crystal & symmetry & system & functional & remark & result & observed \\
\hline
NaGeAs & P63mc, No. 186 & - & DFT-r2SCAN & - & orientation-averaged phonon thermal conductivity at 300 K 3.810 W/mK; lattice contribution to the thermal conductivity normal to the c axis at 300 K 4.801 W/mK; c-axis lattice thermal conductivity at 300 K 1.826 W/mK; average lattice thermal conductivity of the isotopically pure crystal at 300 K 3.882 W/mK & - \\
NbTaLi2O4 & P-3m1, No. 164 & periodic 2/2 multilayer & PET-OMat-S+D3(BJ) (machine-learned potential) & - & orientation-averaged phonon thermal conductivity at 300 K 19.17 W/mK; lattice contribution to the thermal conductivity normal to the c axis at 300 K 27.33 W/mK; c-axis lattice thermal conductivity at 300 K 2.863 W/mK; average lattice thermal conductivity of the isotopically pure crystal at 300 K 19.40 W/mK & - \\
theta-aluminum oxide & - & - & PET-OMat-S (machine-learned potential) & - & orientation-averaged phonon thermal conductivity at 300 K 31.70 W/mK; average lattice thermal conductivity of the isotopically pure crystal at 300 K 31.75 W/mK & Al2O3 (phase not stated): thermal conductivity 30 W/(m K) (298 K, bulk) \\
Cd5Se2Te3 & R3m, No. 160 & - & PET-OMAD-S+D3(BJ) (machine-learned potential) & - & orientation-averaged phonon thermal conductivity at 300 K 2.559 W/mK; lattice contribution to the thermal conductivity normal to the c axis at 300 K 2.652 W/mK; c-axis lattice thermal conductivity at 300 K 2.373 W/mK; average lattice thermal conductivity of the isotopically pure crystal at 300 K 2.586 W/mK & - \\
B4CO4 & I-4, No. 82 & P = 5 GPa & PET-OMAD-S (machine-learned potential) & - & orientation-averaged phonon thermal conductivity at 300 K 158.7 W/mK; lattice contribution to the thermal conductivity normal to the c axis at 300 K 164.8 W/mK; c-axis lattice thermal conductivity at 300 K 146.3 W/mK; average lattice thermal conductivity of the isotopically pure crystal at 300 K 170.0 W/mK & - \\
Al4GaN5 & Imm2, No. 44 & ε_[100] = -0.5%, uniaxial & PET-OMAD-S (machine-learned potential) & - & orientation-averaged phonon thermal conductivity at 300 K 101.3 W/mK; average lattice thermal conductivity of the isotopically pure crystal at 300 K 104.7 W/mK & - \\
SiSn & Cm & - & DFT-r2SCAN & doubtful & orientation-averaged phonon thermal conductivity at 300 K 20.59 W/mK; average lattice thermal conductivity of the isotopically pure crystal at 300 K 22.60 W/mK & - \\
CuAu-type copper indium diselenide & - & (001) in-plane biaxial strain of +1.5% & PET-OMAD-S+D3(BJ) (machine-learned potential) & - & orientation-averaged phonon thermal conductivity at 300 K 6.323 W/mK; lattice contribution to the thermal conductivity normal to the c axis at 300 K 6.888 W/mK; c-axis lattice thermal conductivity at 300 K 5.194 W/mK; average lattice thermal conductivity of the isotopically pure crystal at 300 K 6.388 W/mK & unstrained CuInSe2 (I-42d): thermal conductivity 0.086 W/(cm K) (273 K); unstrained CuInSe2 (chalcopyrite, I-42d): thermal conductivity 3.7 W/(m K) (300 K) \\
GaIn3P4 & R3m, No. 160 & - & PET-OMat-S (machine-learned potential) & - & orientation-averaged phonon thermal conductivity at 300 K 33.74 W/mK; lattice contribution to the thermal conductivity normal to the c axis at 300 K 34.46 W/mK; c-axis lattice thermal conductivity at 300 K 32.30 W/mK; average lattice thermal conductivity of the isotopically pure crystal at 300 K 34.13 W/mK & - \\
InGaAl2N4 & P-42m & at 5 GPa & PET-OMat-S (machine-learned potential) & - & orientation-averaged phonon thermal conductivity at 300 K 93.20 W/mK; lattice contribution to the thermal conductivity normal to the c axis at 300 K 101.6 W/mK; c-axis lattice thermal conductivity at 300 K 76.41 W/mK; average lattice thermal conductivity of the isotopically pure crystal at 300 K 95.48 W/mK & - \\
cubic cadmium telluride & - & sheared by +2.25% between the [001] and [110] axes & PET-MAD-S 1.6+D3(BJ) (machine-learned potential) & doubtful & orientation-averaged phonon thermal conductivity at 300 K 5.165 W/mK; average lattice thermal conductivity of the isotopically pure crystal at 300 K 5.277 W/mK & unstrained CdTe (zincblende, F-43m): thermal conductivity 6 W/(m K) \\
alpha-sodium aluminate & - & - & PET-MAD-S 1.6 (machine-learned potential) & - & orientation-averaged phonon thermal conductivity at 300 K 21.49 W/mK; lattice contribution to the thermal conductivity normal to the c axis at 300 K 25.92 W/mK; c-axis lattice thermal conductivity at 300 K 12.64 W/mK; average lattice thermal conductivity of the isotopically pure crystal at 300 K 21.51 W/mK & - \\
ZnBeTe2 & R3m, No. 160 & (0001) in-plane biaxial strain of +1.5% & DFT-r2SCAN & - & orientation-averaged phonon thermal conductivity at 300 K 20.23 W/mK; lattice contribution to the thermal conductivity normal to the c axis at 300 K 20.58 W/mK; c-axis lattice thermal conductivity at 300 K 19.54 W/mK; average lattice thermal conductivity of the isotopically pure crystal at 300 K 21.90 W/mK & - \\
silver aluminium selenide & P42/m, No. 84 & - & PET-MAD-S 1.6 (machine-learned potential) & - & orientation-averaged phonon thermal conductivity at 300 K 1.373 W/mK; lattice contribution to the thermal conductivity normal to the c axis at 300 K 0.641 W/mK; c-axis lattice thermal conductivity at 300 K 2.837 W/mK; average lattice thermal conductivity of the isotopically pure crystal at 300 K 1.391 W/mK & - \\
zinc-blende mercury selenide & - & - & DFT-PBEsol & doubtful & orientation-averaged phonon thermal conductivity at 300 K 1.501 W/mK; average lattice thermal conductivity of the isotopically pure crystal at 300 K 1.504 W/mK & thermal conductivity 0.01 W/(cm K) (300 K, lattice part) \\
sodium peroxide & P-62m, No. 189 & - & PET-OMAD-S (machine-learned potential) & - & orientation-averaged phonon thermal conductivity at 300 K 3.166 W/mK; lattice contribution to the thermal conductivity normal to the c axis at 300 K 3.142 W/mK; c-axis lattice thermal conductivity at 300 K 3.214 W/mK; average lattice thermal conductivity of the isotopically pure crystal at 300 K 3.167 W/mK & - \\
B2NP & I-42d, No. 122 & P = 1.5 GPa & PET-MAD-S 1.6 (machine-learned potential) & - & orientation-averaged phonon thermal conductivity at 300 K 182.7 W/mK; lattice contribution to the thermal conductivity normal to the c axis at 300 K 191.0 W/mK; c-axis lattice thermal conductivity at 300 K 166.2 W/mK; average lattice thermal conductivity of the isotopically pure crystal at 300 K 195.3 W/mK & - \\
Hf3ZrO8 & I-42m & - & DFT-PBEsol & - & orientation-averaged phonon thermal conductivity at 300 K 3.880 W/mK; lattice contribution to the thermal conductivity normal to the c axis at 300 K 4.095 W/mK; c-axis lattice thermal conductivity at 300 K 3.451 W/mK; average lattice thermal conductivity of the isotopically pure crystal at 300 K 3.884 W/mK & - \\
Cd3S2Se & P31m, No. 157 & - & PET-OMat-S (machine-learned potential) & - & orientation-averaged phonon thermal conductivity at 300 K 8.692 W/mK; lattice contribution to the thermal conductivity normal to the c axis at 300 K 8.284 W/mK; c-axis lattice thermal conductivity at 300 K 9.508 W/mK; average lattice thermal conductivity of the isotopically pure crystal at 300 K 8.909 W/mK & - \\
lanthanum yttrium oxide & P-3m1, No. 164 & ε_[0001] = -1%, uniaxial & PET-MAD-S 1.6 (machine-learned potential) & - & orientation-averaged phonon thermal conductivity at 300 K 2.384 W/mK; lattice contribution to the thermal conductivity normal to the c axis at 300 K 2.591 W/mK; c-axis lattice thermal conductivity at 300 K 1.971 W/mK; average lattice thermal conductivity of the isotopically pure crystal at 300 K 2.385 W/mK & - \\
CdZn2O3 & Cmc21 & - & PET-MAD-S 1.6 (machine-learned potential) & - & orientation-averaged phonon thermal conductivity at 300 K 10.71 W/mK; average lattice thermal conductivity of the isotopically pure crystal at 300 K 11.27 W/mK & - \\
zinc silicate & I-42m, No. 121 & P = 3 GPa & PET-OMat-S+D3(BJ) (machine-learned potential) & - & orientation-averaged phonon thermal conductivity at 300 K 16.87 W/mK; lattice contribution to the thermal conductivity normal to the c axis at 300 K 15.11 W/mK; c-axis lattice thermal conductivity at 300 K 20.39 W/mK; average lattice thermal conductivity of the isotopically pure crystal at 300 K 17.56 W/mK & - \\
zinc silicon nitride & I-42d, No. 122 & P = 3 GPa & DFT-r2SCAN & - & orientation-averaged phonon thermal conductivity at 300 K 60.04 W/mK; lattice contribution to the thermal conductivity normal to the c axis at 300 K 58.85 W/mK; c-axis lattice thermal conductivity at 300 K 62.44 W/mK; average lattice thermal conductivity of the isotopically pure crystal at 300 K 63.45 W/mK & - \\
Cd2SeS & P-4m2, No. 115 & periodic 2/2 multilayer & DFT-r2SCAN & doubtful: the k-mesh, or the interpolation on it, may be too coarse & orientation-averaged phonon thermal conductivity at 300 K 7.854 W/mK; c-axis lattice thermal conductivity at 300 K 7.316 W/mK; average lattice thermal conductivity of the isotopically pure crystal at 300 K 8.038 W/mK & - \\